First-principles data

r²SCAN+D3(BJ) run on AlPSe₃ [C2/m] finished: mean nearest-neighbour (NN) distance of selenium for a coordination number of 2 = 2.401 angstrom
r²SCAN+D3(BJ) run on Al₂P₂Se₅S [Cm] finished: mean nearest-neighbour (NN) distance of selenium for a coordination number of 2 = 2.408 angstrom, mean nearest-neighbour (NN) distance of sulfur for a coordination number of 2 = 2.227 angstrom
r2SCAN meta-GGA run on K4Au4Se3S [Pm] finished: mean nearest-neighbour (NN) distance of selenium for a coordination number of 2 = 2.443 angstrom
r²SCAN+D3(BJ) run on Te4O4Se3S [Cm] finished: mean nearest-neighbour (NN) distance of selenium for a coordination number of 2 = 2.635 angstrom, mean nearest-neighbour (NN) distance of sulfur for a coordination number of 2 = 2.502 angstrom